Computed values

## zinc-blende SiC, C-site Sb (SbC), charge state +1, free-carrier scattering neglected, defect concentration 1 × 10²⁰ cm⁻³, T = 300 K, RTA
r2SCAN + T-matrix and Boltzmann transport results
remark: this method missed its lab check on dopants that give free carriers; the defect's scattering is probably a little low; may not be converged in the phonon mesh
ν at 50% cumulative κL: 2.1 THz
phonon mean free path ℓ at which the normalised accumulated κ is 50%: 1300 nm

## C (space group Fd-3m, No. 227), Cl interstitial (Cl_i), charge state -1, free-carrier scattering neglected, defect concentration 1 × 10²⁰ cm⁻³, T = 300 K, RTA
HSE06 (partly with r2SCAN force constants) + T-matrix and Boltzmann transport results
remark: the same calculation in r2SCAN missed its lab check on dopants that give free carriers; from a small supercell, whose images affect the defect strongly
ν at 50% cumulative κL: 4.8 THz
phonon mean free path ℓ at which the normalised accumulated κ is 50%: 2600 nm

## c-In2O3, In-site Zn (ZnIn), indium site of C2 point symmetry, charge q = -1, scattering from mobile carriers omitted, [defect] = 1 × 10²⁶ m⁻³, temperature 300 K, relaxation-time approx.
HSE06 (partly with r2SCAN force constants) + T-matrix and Boltzmann transport results
remark: the same calculation in r2SCAN missed its lab check on dopants that give free carriers; the defect's scattering is probably a little low
ν at 50% cumulative κL: 1.5 THz
phonon mean free path ℓ at which the normalised accumulated κ is 50%: 130 nm

## alpha-Ge, vanadium at a substitutional site, charge state -1, 2 unpaired electrons, free-carrier scattering neglected, defect concentration 1 × 10²⁰ cm⁻³, T = 300 K, RTA
r2SCAN + T-matrix and Boltzmann transport results
remark: this method missed its lab check on dopants that give free carriers; leaves out scattering by the defect's spin or reorientation
ν at 50% cumulative κL: 1.1 THz
phonon mean free path ℓ at which the normalised accumulated κ is 50%: 470 nm

## beta-Ga2O3, Ga-site C (CGa), tetrahedral Ga site, charge +1, C relaxed off the site, no free-carrier scattering, 1e20 defects/cm³, 300 K, relaxation-time approximation
HSE06 (partly with r2SCAN force constants) + T-matrix and Boltzmann transport results
remark: the same calculation in r2SCAN missed its lab check on dopants that give free carriers; the defect's scattering is probably a little low
ν at 50% cumulative κL: 2.0 THz
phonon mean free path ℓ at which the normalised accumulated κ is 50%: 77 nm

## Si-I, S at a substitutional site (SSi), defect charge +1, spin moment 1 μB, 1×10²⁰ defects per cm³, 300 K, BTE-RTA, phonon-electron scattering not included
r2SCAN + T-matrix and Boltzmann transport results
remark: this method missed its lab check on dopants that give free carriers; leaves out scattering by the defect's spin or reorientation
ν at 50% cumulative κL: 1.7 THz
phonon mean free path ℓ at which the normalised accumulated κ is 50%: 330 nm

## zinc-blende AlP (space group F-43m, No. 216), O interstitial (O_i), charge state -2, free-carrier scattering neglected, defect concentration 1 × 10²⁰ cm⁻³, T = 300 K, RTA
PBEsol (partly with r2SCAN force constants) + T-matrix and Boltzmann transport results
remark: the same calculation in r2SCAN missed its lab check on dopants that give free carriers; the defect's scattering is probably a little low
ν at 50% cumulative κL: 2.0 THz
phonon mean free path ℓ at which the normalised accumulated κ is 50%: 380 nm

## alpha-Al2O3 (space group R-3c), Co on Al's site, charge -1, 3 unpaired electrons, no free-carrier scattering, 1e20 defects/cm³, 300 K, relaxation-time approximation
HSE06 (partly with r2SCAN force constants) + T-matrix and Boltzmann transport results
remark: the same calculation in r2SCAN missed its lab check on dopants that give free carriers; the defect's scattering is probably a little low; leaves out scattering by the defect's spin or reorientation
ν at 50% cumulative κL: 4.3 THz
phonon mean free path ℓ at which the normalised accumulated κ is 50%: 51 nm

## zinc-blende InP (space group F-43m, No. 216), In-site C (CIn), uncharged, unpaired electrons: 1, C shifted off its ideal site, 1E20 defects per cm³, temperature 300 K, relaxation-time approx.
HSE06 (partly with r2SCAN force constants) + T-matrix and Boltzmann transport results
remark: the same calculation in r2SCAN missed its lab check; leaves out scattering by the defect's spin or reorientation
ν at 50% cumulative κL: 0.97 THz
phonon mean free path ℓ at which the normalised accumulated κ is 50%: 590 nm

## c-BAs, B-site P (PB), defect charge q = 0, n_def = 1 × 10^20 cm^-3, T = 300 K, RTA solution
HSE06 (partly with r2SCAN force constants) + T-matrix and Boltzmann transport results
remark: the same calculation in r2SCAN missed its lab check; rough, as its electronic state depends on the k-points; the force constants are rough
ν at 50% cumulative κL: 4.6 THz
phonon mean free path ℓ at which the normalised accumulated κ is 50%: 120 nm

## MgO (space group Fm-3m, No. 225), Mg-site Sn (SnMg), defect charge q = 0, n_def = 1 × 10^20 cm^-3, T = 300 K, RTA solution
HSE06 (partly with r2SCAN force constants) + T-matrix and Boltzmann transport results
remark: the same calculation in r2SCAN missed its lab check
ν at 50% cumulative κL: 6.3 THz
phonon mean free path ℓ at which the normalised accumulated κ is 50%: 22 nm

## zinc-blende GaAs (space group F-43m, No. 216), O interstitial (O_i), defect charge q = 0, n_def = 1 × 10^20 cm^-3, T = 300 K, RTA solution
r2SCAN + T-matrix and Boltzmann transport results
remark: this method missed its lab check; rough, as an atom is too loosely held to be harmonic; its structure depends on the supercell's size
ν at 50% cumulative κL: 1.6 THz
phonon mean free path ℓ at which the normalised accumulated κ is 50%: 170 nm

## wurtzite BeO (space group P63mc), H on O's site, charge +1, no free-carrier scattering, 1e20 defects/cm³, 300 K, relaxation-time approximation
HSE06 (partly with r2SCAN force constants) + T-matrix and Boltzmann transport results
remark: the same calculation in r2SCAN missed its lab check on dopants that give free carriers; the defect's scattering is probably a little low
ν at 50% cumulative κL: 8.1 THz
phonon mean free path ℓ at which the normalised accumulated κ is 50%: 53 nm

## monoclinic ZrO2 (space group P2_1/c, No. 14), Zr-site As (AsZr), charge state -1, free-carrier scattering neglected, defect concentration 1 × 10²⁰ cm⁻³, T = 300 K, RTA
HSE06 (partly with r2SCAN force constants) + T-matrix and Boltzmann transport results
remark: the same calculation in r2SCAN missed its lab check on dopants that give free carriers; the defect's scattering is probably a little low; the host's anharmonic force constants fit less well than usual
ν at 50% cumulative κL: 2.7 THz
phonon mean free path ℓ at which the normalised accumulated κ is 50%: 30 nm

## zinc-blende BP (space group F-43m, No. 216), P-site N (NP), defect charge q = 0, n_def = 1 × 10^20 cm^-3, T = 300 K, RTA solution
HSE06 (partly with r2SCAN force constants) + T-matrix and Boltzmann transport results
remark: the same calculation in r2SCAN missed its lab check
ν at 50% cumulative κL: 4.9 THz
phonon mean free path ℓ at which the normalised accumulated κ is 50%: 750 nm

## GaInZnO4 (space group R3m, No. 160), Zn-site Y (YZn), ordered cell, defect charge +1, defect density 1e20 cm⁻³, relaxation time approximation at 300 K, scattering by free carriers not included
HSE06 (partly with r2SCAN force constants) + T-matrix and Boltzmann transport results
remark: the same calculation in r2SCAN missed its lab check on dopants that give free carriers; the defect's scattering is probably a little low; the real, disordered material conducts heat much less well
ν at 50% cumulative κL: 1.6 THz
phonon mean free path ℓ at which the normalised accumulated κ is 50%: 210 nm